PBE gives rhombohedral C$_{2}$CrTi (11$\bar{2}$0) (R$\bar{3}$m, No. 166) (7.3-Å-thick slab) (remark: doubtful) a mean density of states in a window of roughly ±0.2 eV centred on E$_{F}$ of 0.564 states/eV per atom. PBE gives cubic CoFe (Pm$\bar{3}$m, No. 221) a mean density of states in a window of roughly ±0.2 eV centred on E$_{F}$ of 0.721 states/eV per atom, a spin polarization near the Fermi level of -62.51 % and a highest spin moment of any atom of 2.730 μ_B. Experiment gives it an ordered moment of 3 μB (B2, for Fe, ordered alloy, approximate value, polarised neutron diffraction). rev-vdW-DF2 gives δ-NW (11$\bar{2}$0) (P$\bar{6}$m2, No. 187) (8.5-Å-thick slab) a mean density of states in a window of roughly ±0.2 eV centred on E$_{F}$ of 0.533 states/eV per atom. PBEsol predicts that monoclinic ordered W$_{0.5}$Mo$_{0.5}$GeSi (C2/m, No. 12) has a mean density of states in a window of roughly ±0.2 eV centred on E$_{F}$ of 0.158 states/eV per atom. WC predicts that the (001) surface of alpha-MoSi2 (I4/mmm) (11.8 Å film) has a mean density of states in a window of roughly ±0.2 eV centred on E$_{F}$ of 0.369 states/eV per atom. PBEsol predicts that rhombohedral CSi$_{3}$ (R3m, No. 160) has a mean density of states in a window of roughly ±0.2 eV centred on E$_{F}$ of 0.223 states/eV per atom and an average band velocity magnitude at E$_{F}$ of 8.117 10⁵ m/s. optB86b-vdW gives hexagonal close-packed Pd (0001) (9.1-Å-thick slab) a mean density of states in a window of roughly ±0.2 eV centred on E$_{F}$ of 2.284 states/eV per atom. PBE gives L11 CuNi (11$\bar{2}$0) (5.0-Å-thick slab) a mean density of states in a window of roughly ±0.2 eV centred on E$_{F}$ of 1.294 states/eV per atom, a spin polarization near the Fermi level of -67.17 % and a highest spin moment of any atom of 0.558 μ_B. PBE gives rhombohedral CoPd (11$\bar{2}$0) (R$\bar{3}$m, No. 166) (6.7-Å-thick slab) a mean density of states in a window of roughly ±0.2 eV centred on E$_{F}$ of 1.365 states/eV per atom, a spin polarization near the Fermi level of -66.42 % and a highest spin moment of any atom of 2.075 μ_B. LDA predicts that monoclinic ordered Hf$_{0.5}$Ti$_{0.5}$Si (010) (P2$_{1}$/m, No. 11) (5.5-Å-thick slab) has a mean density of states in a window of roughly ±0.2 eV centred on E$_{F}$ of 0.536 states/eV per atom. r2SCAN predicts that a film, in (111) orientation, of LiZn (≈14 Å thick, Li → Pd substitution at the outermost Li sites) (remark: doubtful) has a mean density of states in a window of roughly ±0.2 eV centred on E$_{F}$ of 0.292 states/eV per atom. PBEsol gives L10 AuCu (110) (P4/mmm, No. 123) (6.0-Å-thick slab) (remark: doubtful) a mean density of states in a window of roughly ±0.2 eV centred on E$_{F}$ of 0.391 states/eV per atom. PBEsol gives AlCNb$_{2}$ MAX phase (11$\bar{2}$0) (7.8-Å-thick slab) a mean density of states in a window of roughly ±0.2 eV centred on E$_{F}$ of 0.621 states/eV per atom. PBEsol gives the (001) surface of anatase IrO2 (I41/amd) (7.2 Å film) a mean density of states in a window of roughly ±0.2 eV centred on E$_{F}$ of 0.818 states/eV per atom. PBE predicts that PtPdGe2 (Pmn21) has a mean density of states in a window of roughly ±0.2 eV centred on E$_{F}$ of 0.253 states/eV per atom. LDA gives tetragonal Au$_{4}$Cr (110) (I4/m, No. 87) (13.8-Å-thick slab) a mean density of states in a window of roughly ±0.2 eV centred on E$_{F}$ of 0.541 states/eV per atom, a spin polarization near the Fermi level of 36.81 % and a highest spin moment of any atom of 3.470 μ_B. r2SCAN predicts that a film, in (100) orientation, of Co$_{4}$Fe$_{2}$Ni (slab thickness of about 10 Å, surface indexed in the ordered cell) has a mean density of states in a window of roughly ±0.2 eV centred on E$_{F}$ of 0.787 states/eV per atom, a spin polarization near the Fermi level of -64.75 % and a highest spin moment of any atom of 3.002 μ_B. PBEsol predicts that the (001) surface of Fe (Fm-3m) (6.8 Å film) (remark: doubtful) has a mean density of states in a window of roughly ±0.2 eV centred on E$_{F}$ of 0.936 states/eV per atom, a spin polarization near the Fermi level of -24.86 % and a highest spin moment of any atom of 2.543 μ_B. PBE+SOC predicts that a film, in (111) orientation, of In (≈10 Å thick, In → Mg substitution at the outermost In sites) (remark: doubtful) has a mean density of states in a window of roughly ±0.2 eV centred on E$_{F}$ of 0.368 states/eV per atom. PBEsol gives trigonal Al$_{2}$AsInN$_{2}$ (11$\bar{2}$0) (P3m1, No. 156) (8.7-Å-thick slab) a mean density of states in a window of roughly ±0.2 eV centred on E$_{F}$ of 0.066 states/eV per atom. PBE gives a film, in (110) orientation, of Fe$_{3}$Ni$_{2}$ (~8 Å thick ({321} of the parent cubic lattice)) a mean density of states in a window of roughly ±0.2 eV centred on E$_{F}$ of 1.078 states/eV per atom, a spin polarization near the Fermi level of -66.43 % and a highest spin moment of any atom of 2.818 μ_B. PBE gives a film, in (10$\bar{1}$0) orientation, of CTa$_{2}$ (≈8 Å thick, Ta → W substitution at the outermost Ta sites) a mean density of states in a window of roughly ±0.2 eV centred on E$_{F}$ of 0.639 states/eV per atom. PBE gives monoclinic ordered W$_{0.4}$Mo$_{0.6}$ (100) (C2/m, No. 12) (12.8-Å-thick slab) a mean density of states in a window of roughly ±0.2 eV centred on E$_{F}$ of 0.742 states/eV per atom. PBEsol predicts that orthorhombic Si$_{2}$Zr (001) (Fddd, No. 70) (8.9-Å-thick slab) has a mean density of states in a window of roughly ±0.2 eV centred on E$_{F}$ of 0.564 states/eV per atom.